1. Cu2ZrS3 (C2/m): GGA-PBEsol ΔH<sub>f</sub> -0.9 eV per atom